| Compound | Space group | Case | Theory | Result |
|---|---|---|---|---|
| sodium lithium indium selenide (NaLiIn₂Se₄) | I-4 | - | HLE16 | direction-averaged optical dielectric constant 4.280; orientationally averaged refractive index in the long-wavelength limit 2.069; Δn (ne − no) 0.079 |
| chalcopyrite cadmium germanium arsenide | I-42d | - | PET-MAD-S 1.6 (machine-learned potential) | highest Γ-point phonon frequency of the simulation cell 259.1 cm-1 |
| gallium aluminum phosphide (GaAl₂P₃) | Imm2 | - | HSE06 | computed VBM–CBM gap 2.30 eV |
| magnesium orthotitanate (Mg₂TiO₄) | C2/m | at the lattice parameters of Mg₂ZrO₄ | r2SCAN | computed VBM–CBM gap 2.81 eV |